Calculated properties

When an O atom (bonded to 1 Ga and 3 Zn; 3.22 Å from the defect) at an O vacancy (charge +2; the missing O was bonded to 1 Ga and 3 Zn; nearest metals Zn at 1.8 Å, Ga at 2.0 Å, Zn at 2.8 Å, Zn at 2.8 Å and In at 3.5 Å) in amorphous InGaZnO4 of low density (5.24 g/cm³) is calculated with r²SCAN (remark: such values missed their lab check; a learned potential made the glass; includes a lasting rearrangement of the glass), the NQCC C_Q for ¹⁷O is 2.38 MHz and the EFG asymmetry parameter η is 0.47.